Simulation summary

PET-OMat-S (machine-learned potential) predicts that a germanium atom occupying an arsenic lattice site in GaLa6As [No. 123] (1 out of 4) has a substitution energy of 0.64 eV.
PBE predicts that O substituting for N (next to 4 Y) in Y2CN3Br [Cmmm] (1 in 12) has a substitution energy of -2.60 eV.
PBEsol gives an aluminum atom occupying a tin lattice site (site 2 of 2) in ordered Mg0.5Zn0.5SnO3 [No. 146] (1 out of 8) (remark: doubtful: it includes the strain energy of another functional's geometry) a substitution energy of -1.48 eV.
PBEsol gives a copper atom occupying a nickel lattice site (next to 4 Ni and 8 Ru) in Ni4CoRu3 [No. 10] (1 out of 16) a substitution energy of 0.43 eV.
PBE+D3 predicts that a bismuth atom occupying a tin lattice site in ordered Sn0.5Si0.5O2 [No. 65] (1 out of 4) has a substitution energy of 3.23 eV.
optB88-vdW gives a phosphorus atom occupying a sulfur lattice site (site 4 of 4) in ordered Hf0.5Ti0.5S2 [No. 7] (1 out of 16) (remark: doubtful: it includes the strain energy of another functional's geometry) a substitution energy of 2.17 eV.
r²SCAN gives a chlorine atom occupying a selenium lattice site in cubic cadmium selenide [No. 216] (1 out of 16) a substitution energy of 0.45 eV.
r²SCAN+D3(BJ)+SOC gives an indium atom occupying a tin lattice site in Ti2CSn MAX phase [No. 194] (at a (0001) biaxial strain of +1.6% (ordered structure's axes), site fraction 1/8) (remark: doubtful: it includes the strain energy of another functional's geometry) a substitution energy of 0.03 eV.